Task: estimate the rVV10 result for MgBrAt [C2/m] (remark: without LO-TO splitting).
Answer: top zone-centre optical mode 256 cm-1

Q: What does PBEsol give for tetragonal HfN5Ti2V2 [I4/mmm] (remark: without LO-TO splitting)?
A: The top zone-centre optical mode is 648 cm-1.

Q: What does PET-OMat-S (machine-learned potential) give for monoclinic Co3Ni2Pt [C2/m] (remark: without LO-TO splitting)?
A: The top zone-centre optical mode is 268 cm-1.

Task: estimate the PBEsol result for trigonal Ir3Si2 [P-3m1] (remark: without LO-TO splitting).
Answer: top zone-centre optical mode 390 cm-1

Q: What does PET-MAD-S 1.6 (machine-learned potential) give for tetragonal AgMoPt2 [P4/mmm] (remark: without LO-TO splitting)?
A: The top zone-centre optical mode is 222 cm-1.

Q: What does PET-MAD-S 1.6 (machine-learned potential) give for monoclinic Si5Sn2 [C2/m] (remark: without LO-TO splitting)?
A: The top zone-centre optical mode is 479 cm-1.

Task: estimate the PBEsol result for orthorhombic CoNi2Si5V [Imm2] (remark: without LO-TO splitting).
Answer: top zone-centre optical mode 419 cm-1

Q: What does PBEsol give for orthorhombic MoV3 [Immm] (remark: without LO-TO splitting)?
A: The top zone-centre optical mode is 294 cm-1.

Task: estimate the PET-MAD-S 1.6 (machine-learned potential) result for tetragonal AgBaMg2Zn [I4mm] (remark: without LO-TO splitting).
Answer: top zone-centre optical mode 218 cm-1

Q: What does EAM (force field) give for monoclinic MoW6 [C2/m] (remark: without LO-TO splitting)?
A: The top zone-centre optical mode is 255 cm-1.

Q: What does MACE-MPA-0 (machine-learned potential) give for rhombohedral BaNi2Si [R-3m] (remark: without LO-TO splitting)?
A: The top zone-centre optical mode is 326 cm-1.

Task: estimate the MACE-MPA-0 (machine-learned potential) result for rhombohedral Pt2RhZn [R-3m] (remark: without LO-TO splitting).
Answer: top zone-centre optical mode 216 cm-1